a shorted capacitor of polar (Pca21) Hf0.5Zr0.5O2 (001) between W(110) electrodes, 8 cation planes thick, ordered alloy, bcc W strained to fit the film, abrupt single-domain model, polarization counted from cubic fluorite, with La in place of all the outermost cations and 1/2 O removed for each outermost cation at its top interface, polarized toward the top interface
functional: PBEsol on r2SCAN+rVV10 geometries
remark: not checked against measurements
normal component of the electric field within the film (negative if directed against the polarisation): 0.6 MV/cm